DFT results

crystal	symmetry	system	observed	functional	remark	result
L12 AuCu3	Pm-3m	-	-	DFT-PBEsol	-	DOS within ~0.2 eV of EF 0.250 states/eV per atom; average Fermi velocity 8.994 10⁵ m/s
TaSiC2	P6_3mc	-	-	PET-MAD-S 1.6 (machine-learned potential)	-	elastic stiffness coefficient c44 74.56 GPa
Sn5Si9	Imm2	-	-	MACE-MPA-0 (machine-learned potential)	without LO-TO splitting	maximum zone-center phonon frequency (no LO-TO splitting) 402 1/cm
CdSnO3 (cadmium metastannate)	Pnma	-	-	DFT-PBE	-	V/N 12.9 Å³ per atom
ordered Ti0.5Zr0.5O2	R-3m	-	ZrTiO4 (Pbcn): formation enthalpy = -2024.1 kJ/mol (298 K)	rSCAN	-	E_form -3.41 eV/atom
Si6Ge5Sn	P3m1	-	-	MS2	-	me* 0.28 m_e
Nb	Im-3m	at 6 GPa	Nb (Im-3m) at ambient pressure: density = 8.58 g/cm³ (298 K, from structural data); Nb (bcc, Im-3m) at ambient pressure: a = 3.3 Å (293 K)	DFT-PBEsol	-	a 3.238 angstrom; ρ_calc 9.092 g/cm³; average nearest-neighbour interatomic distance 2.804 angstrom; smallest first-neighbour distance of niobium 2.804 angstrom; first-shell Nb bond distance (max.) 2.804 angstrom; volumetric change -2.993 %
MgHfSi2O7	C2	-	-	DFT-PBEsol	-	me* 0.61 m_e